DFT results

pristine tungsten (110) surface, one impact of a neutral 50 eV Ar atom, incident at 75° from the normal, on a line that passes 1.79 Å from W at the top and 1.24 Å from W at the top, slab at 0 K by r2SCAN molecular dynamics (remark: the error in the total energy is over a tenth of the energy lost; one trajectory, not a mean) -> final E_k(remaining atoms) at t = 225 fs 0.27 eV, change in potential energy ΔU at the end of the trajectory, t = 225 fs 0.18 eV, dissipated energy E_diss from damping that mimics the surrounding solid (end of run, 225 fs) 0.10 eV
rearranged form of amorphous Si3N4 with F and NH, one impact of a neutral 25 eV H atom, incident along the normal, on a line that passes 1.77 Å from H 0.7 Å above the top and 1.30 Å from N at the top, slab at 0 K by r2SCAN molecular dynamics (remark: the total energy wasn't well conserved; one trajectory, not a mean; a learned potential made the glass) -> final E_k(remaining atoms) at t = 59 fs 20.86 eV, change in potential energy ΔU at the end of the trajectory, t = 59 fs 3.27 eV, dissipated energy E_diss from damping that mimics the surrounding solid (end of run, 59 fs) 0.31 eV